Simulation summary

We ran DFT (r2SCAN) on B8 barium oxide and found that its slope of the CB edge energy vs. temperature at T = 300 K in a fixed cell is -0.01 meV/K, its conduction band edge shift due to zero-point motion in a fixed cell is -103 meV and its conduction band edge shift at 300 K (fixed lattice) is -88 meV.

We ran DFT (r2SCAN) on orthorhombic PtGeSe in #29 and found that its fixed-lattice dE_VBM/dT at 300 K is 0.16 meV/K, its VBM ZPR (fixed lattice) is 25 meV and its fixed-lattice ΔE$_{VBM}$(300 K) is 58 meV.

We ran DFT (r2SCAN) on HfS3 in P21/m and found that its fixed-lattice dE_VBM/dT at 300 K is 0.25 meV/K, its VBM ZPR (fixed lattice) is 56 meV and its fixed-lattice ΔE$_{VBM}$(300 K) is 104 meV.

When GaAl3O6 in R-3 is calculated with DFT (r2SCAN), the slope of the CB edge energy vs. temperature at T = 300 K in a fixed cell is -0.25 meV/K, the conduction band edge shift due to zero-point motion in a fixed cell is -263 meV and the conduction band edge shift at 300 K (fixed lattice) is -297 meV.